formula & symmetry & case & method & remark & result \\
\hline
pseudomorphic Si0.5Ge0.5 on Si(001) & - & Ge atom (bonded to 2 Si at 2.40 to 2.41 Å and 1 Ge at 2.58 Å; 2.1 Å from the defect's centre; 2.2 Å into the Si0.5Ge0.5 from the interface) at a Ge vacancy (charge 0; 0.7 Å into the Si0.5Ge0.5 from the interface) in a stack & r2SCAN ΔSCF on HSE06 geometries & atoms' shifts narrowly missed their lab check; one small model of the interface; includes a wider rearrangement of the stack; atoms move off their sites & Ge 2p XPS peak shift towards higher binding energy from the mean peak position inside defect-free Si0.5Ge0.5 -0.18 eV \\
α-Ge & - & complex formed by a Ga substitutional and a Ge vacancy (GaGe–VGe), at the measured lattice, charge -3, atom: Ge with 4 Ge at 2.49 to 3.20 Å, 2.0 Å from the defect & r2SCAN ΔSCF & such values missed their lab check; one k-point can split like atoms by about 0.3 eV & Ge 2p core-level binding energy shift from the defect-free crystal -1.20 eV; initial-state Ge 2p binding-energy shift with respect to the pristine crystal -1.18 eV; final-state term of the Ge 2p CLS (referenced to the defect-free bulk) -0.02 eV \\
4H-SiC & - & complex formed by a Ge atom occupying a Si lattice site and a F interstitial (Ge_Si–F_i), 4H polytype, charge -1, on the Si site with 4 C at 1.88 to 1.89 Å, atom: Ge with 4 C at 1.96 to 1.98 Å, part of the defect & r2SCAN ΔSCF & such values missed their lab check & Ge 2p core-level shift with respect to Ge_Si in the 0 charge state -0.43 eV; initial-state Ge 2p binding-energy shift with respect to the Ge_Si defect with charge 0 -0.43 eV; final-state contribution to the Ge 2p core-level shift relative to Ge on the Si site in charge state 0 0.00 eV \\
monoclinic ZrO2 & P21/c & Ge on Zr's site next to Sr on Zr's site, charge -2, atom: Ge with 6 O at 1.81 to 2.07 Å, part of the defect & r2SCAN ΔSCF & such values missed their lab check & Ge 2p core-level shift with respect to Ge_Zr in the 0 charge state -0.44 eV; initial-state Ge 2p binding-energy shift with respect to the Ge_Zr defect with charge 0 -0.46 eV; final-state contribution to the Ge 2p core-level shift relative to Ge on the Zr site in charge state 0 0.02 eV \\